Computed values

S on N's site next to Zr on Al's site in wurtzite AlN in P63mc (charge 0, spin 1, about C3v symmetry, nucleus: Al with 3 N at 1.85 to 1.87 Å and 1 S at 2.19 Å, 3.77 Å from the atom with the most spin, mean of 3 alike) was studied in r2SCAN on HSE06 geometries, where its quadrupole coupling constant C_Q(²⁷Al) equals 9.19 MHz and its site spin magnetisation (Voronoi-cell integration) equals 0.025 electrons.
Molybdenum on the aluminum site (MoAl) in sapphire (Al2O3) (charge 0, spin 3/2, about C3 symmetry, nucleus: Al with 6 O at 1.84 to 1.97 Å, 2.84 Å from the atom with the most spin, mean of 3 alike) was studied in r2SCAN on HSE06 geometries, where its quadrupole coupling constant C_Q(²⁷Al) equals -1.82 MHz and its site spin magnetisation (Voronoi-cell integration) equals 0.004 electrons.